DFT results

[r2SCAN] Ga1 Zn6 (R-3): cell volume per atom = 15.8 Å³/atom
[r2SCAN+U] Ce1 La2 O6 Rb3 (C2/m): cell volume per atom = 19.6 Å³/atom
[r2SCAN] Mg1 O9 Rh2 Sr3 (P-3m1): cell volume per atom = 12.1 Å³/atom
[r2SCAN] Ir1 Nb1 Pt1 Ta1 (Pmmm): cell volume per atom = 15.9 Å³/atom
[r2SCAN+rVV10] Au1 Sb1 Sr2 (Fm-3m): cell volume per atom = 30.1 Å³/atom
[r2SCAN] Fe1 I1 O6 Ra1 (P312): cell volume per atom = 15.8 Å³/atom
[r2SCAN+rVV10] Cs3 Er2 Np1 S6 (C2/m): cell volume per atom = 28.8 Å³/atom
[r2SCAN] Co14RhIr (P4/mmm): cell volume per atom = 11.4 Å³/atom